- D022 TaPd3, Mn-for-Pd substitution (Mn_Pd) (site 1 of 2), 1 in every 27 substituted: PBEsol density of states within about 0.4 eV of the Fermi level 0.422 states/eV per atom, spin polarisation near the Fermi level -8.40 %, net spin moment of the cell 3.401 μB, largest spin moment on one atom 3.067 μB
- VHf2TaC4 in R-3m, no. 166, (11-20)-oriented surface, slab thickness = 6.3 Å: HSE06 (remark: doubtful: it includes the strain energy of another functional's geometry) surface energy 3.42 J/m2
- Sr6TiMnSn2O14 in Amm2: PBEsol mean electron mass 0.69 m_e
- V2MoAu in P4/mmm, no. 123, (110)-oriented surface, slab thickness = 6.6 Å: HSE06 work function 4.59 eV
- PtPdSe4 in C2/m: TPSS density of states within about 0.4 eV of the Fermi level 0.243 states/eV per atom
- PuPd2Si2 in I4/mmm, no. 139, (100)-oriented surface, slab thickness = 4.0 Å: r²SCAN (remark: not the ground state) net moment 1.06 μB/atom
- Mo2VSnS8 in Imm2, no. 44: LDA (remark: doubtful: it includes the strain energy of another functional's geometry) energy of formation -0.75 eV/atom
- TeO3 in R-3c, P substituting for Te, 1 in 8: r2SCAN+SOC net spin moment of the cell 0.999 μB, largest spin moment on one atom 0.145 μB, largest orbital moment on one atom, in size 0.014 μB
- NbVP in P31m, no. 157, Mn-for-vanadium substitution (Mn_V), 1 in every 9 substituted: PBEsol density of states within about 0.4 eV of the Fermi level 0.594 states/eV per atom
- Hf2Ti3N4 in P-3m1, no. 164, Zr-for-Ti substitution (Zr_Ti) (3-fold site), 1 in every 12 substituted: SevenNet-0 (machine-learned potential) substitution energy 0.52 eV
- Ag2Nb3Se6Te in Amm2, no. 38, (010)-oriented surface, slab thickness = 5.1 Å: HSE06 (remark: doubtful: it includes the strain energy of another functional's geometry) surface energy 0.87 J/m2
- VCr8 in I4/mmm: MACE-MPA-0 (machine-learned potential) shear modulus (Hill average) 122.2 GPa, Young's modulus (Hill average) 311.0 GPa, elastic constant C11 472.1 GPa, elastic constant C12 106.9 GPa, elastic constant C13 105.7 GPa, elastic constant C33 471.3 GPa